Computed values

Formula; Symmetry; Functional; Remark; Formation energy per atom [eV atom⁻¹]
Ge3Sn; P3m1; r²SCAN+SOC; doubtful: it includes the strain energy of another functional's geometry; 0.08